{"formula": "Si: silicon with 3 N added, in charge state −1, structure 688e44", "xc": "PBEsol", "E − E_start [eV]": -3.88}